Simulation summary

r2SCAN gives ScHf4C3N2 (R-3m) a G-modulus of 194 GPa, an elastic modulus of 461 GPa, a transverse contraction ratio of 0.19, a volumetric mass density of 11.3 g cm⁻³, an incompressibility K of 244 GPa and a universal elastic anisotropy (AU) of 0.00.

r2SCAN+rVV10 predicts that Ca2BrCl3 (C2/m) has an EFG tensor eigenvalue Vzz for Br of -1.43 ×10²¹ V/m², an EFG asymmetry (Br) of 0.37, an absolute value of the nuclear quadrupole coupling constant of bromine of 10.7 MHz and a max. NQR freq. (Br) of 5.45 MHz.

r2SCAN predicts that Y12Ni5Al (Immm) has a stiffness matrix element C11 of 97.3 GPa, a stiffness matrix element C12 of 33.4 GPa, a stiffness matrix element C13 of 42.6 GPa, a stiffness matrix element C22 of 96.9 GPa, a stiffness matrix element C23 of 36.8 GPa and a stiffness matrix element C33 of 106 GPa.

HSE06 gives rhombohedral TlBi₂NiO₆ (R3) a computed bandgap of 0.83 eV.

HSE06 gives monoclinic BiCrBr₆ (C2) a computed smallest direct gap of 2.69 eV and a computed Eg (with SOC) of 2.45 eV.

r2SCAN gives Ca5Mo2N7 (P-1) a stiffness matrix element C45 of 7.1 GPa, a stiffness matrix element C46 of 3.0 GPa and a stiffness matrix element C56 of 1.9 GPa.

r2SCAN+U+rVV10 gives Cs2WI2Cl4 (I4/mmm) an electron density-of-states effective mass of 4.9 m₀, a Nc at 300 K of 2.7e+20 cm⁻³, an E(next same-spin CB) − E(lowest CB) of 0.94 eV, a hole effective mass mh* of 2.9 m₀, a valence-band density-of-states effective mass of 3.7 m₀ and a Nv at 300 K of 1.8e+20 cm⁻³.

r2SCAN+rVV10 predicts that monoclinic C₁₇H₁₅BrOS (P2₁) has an absolute value of the nuclear quadrupole coupling constant of sulfur of 46.6 MHz, a max. NQR freq. (S) of 24.7 MHz, an EFG tensor eigenvalue Vzz for Br of 72.7 ×10²¹ V/m², an EFG asymmetry (Br) of 0.09, an absolute value of the nuclear quadrupole coupling constant of bromine of 542 MHz and a max. NQR freq. (Br) of 272 MHz.

r2SCAN gives tetragonal Ta₄CuGe (I422) a mean imaginary dielectric constant ε₂ due to interband transitions at wavelengths of 800 to 2500 nm of 34.

r2SCAN gives trigonal U₂N₃ (P-3m1) an E_form of -1.64 eV atom⁻¹. Experimentally, U2N3 (Ia-3) has a formation enthalpy of -1.47 eV/atom (298 K).

r2SCAN+rVV10 predicts that monoclinic La₃GaSb (P2₁/m) has a saturation magnetization of 0.11 T and a DOS spin polarization at EF of 23 %.

r2SCAN+rVV10 predicts that tetragonal La₂YMgO (P4/mmm) has a CIE L* of 84, an a* (CIELAB colour) of -4, a CIELAB b* of 6 and a colour coordinate C* (CIELAB) of 8.

r2SCAN with spin–orbit coupling gives triclinic RaGa₂SiS₆ (P1) a SOC-corrected r2SCAN band gap of 3.39 eV.

r2SCAN+rVV10 gives monoclinic Rb₃Pa₂USe₆ (C2/m) a Pa-6d N(EF) per eV per Pa atom of 0.35, a Pa-5f N(EF) per eV per Pa atom of 2.58, a U-6d N(EF) per eV per U atom of 0.53, a U-5f N(EF) per eV per U atom of 0.24 and a Se-4p N(EF) per eV per Se atom of 0.035.

r2SCAN predicts that orthorhombic LaMgIn (Imma) has a resistivity–mean free path product along the worst axis of 31.7 ×10⁻¹⁶ Ω m².

r2SCAN+rVV10 gives monoclinic C₁₄H₁₀FNO₂ (P2₁) an average Bader volume per C atom of 9.9 Å³, an average Bader volume per H atom of 6.2 Å³, an average Bader volume per O atom of 14.8 Å³, an average Bader volume per N atom of 9.8 Å³ and an average Bader volume per F atom of 15.9 Å³.